First-principles data

crystal, space group, method, result
SrPt₂Au₁₀, Fmmm, r2SCAN, interband ε2 (3 eV) 11; interband ε2 (5 eV) 5.6
CaNi₅, Imma, r2SCAN, interband ε2 (3 eV) 11; interband ε2 (5 eV) 5.1
L10 TiRh, -, r2SCAN, interband ε2 (3 eV) 20; interband ε2 (5 eV) 12
Tc₈N, P3̄m1, r2SCAN, interband ε2 (3 eV) 39; interband ε2 (5 eV) 12
Zr₈NiCu₃, P4/mmm, r2SCAN, interband ε2 (0.5 eV) 65; interband ε2 (0.75 eV) 57; interband ε2 (1 eV) 45; interband ε2 (1.25 eV) 38; interband ε2 (1.5 eV) 32; interband ε2 (2 eV) 22
Au3Bi2Sb2, C2/m, r2SCAN+rVV10, interband ε2 (0.5 eV) 102; interband ε2 (0.75 eV) 71; interband ε2 (1 eV) 45; interband ε2 (1.25 eV) 35; interband ε2 (1.5 eV) 29; interband ε2 (2 eV) 20
ScPd₂InGa₂, P3̄m1, r2SCAN, interband ε2 (3 eV) 11; interband ε2 (5 eV) 7.3
ScMgSi, I4/mmm, r2SCAN, interband ε2 (3 eV) 14; interband ε2 (5 eV) 11
LaSeS, P4/nmm, r2SCAN, interband ε2 (3 eV) 2.0; interband ε2 (5 eV) 7.5
Ba₂Ni₅Sn₄, C2/m, r2SCAN, interband ε2 (0.5 eV) 53; interband ε2 (0.75 eV) 30; interband ε2 (1 eV) 23; interband ε2 (1.25 eV) 21; interband ε2 (1.5 eV) 16; interband ε2 (2 eV) 11
VW₄Cr₃, P4/mmm, r2SCAN, interband ε2 (0.5 eV) 61; interband ε2 (0.75 eV) 40; interband ε2 (1 eV) 49; interband ε2 (1.25 eV) 42; interband ε2 (1.5 eV) 33; interband ε2 (2 eV) 29
V5Cr4Rh, P4/mmm, r2SCAN, interband ε2 (0.5 eV) 77; interband ε2 (0.75 eV) 43; interband ε2 (1 eV) 33; interband ε2 (1.25 eV) 29; interband ε2 (1.5 eV) 26; interband ε2 (2 eV) 28